1. rhombohedral silver sulfide iodide (R3, No. 146): DFT-r2SCAN n (E ⊥ c) 2.719, n_c 2.707
2. tetragonal Ba₈HfTi₇O₂₄ (I4mm, No. 107): DFT-r2SCAN n (E ⊥ c) 2.352, n_c 2.239
3. tetragonal MgCdZn₂Se₄ (I4̄2m, No. 121): r2SCAN and r2SCAN+rVV10 n (E ⊥ c) 2.402, n_c 2.400
4. tetragonal Ag₅BiF₈ (I4̄, No. 82): DFT-r2SCAN n (E ⊥ c) 1.946, n_c 1.977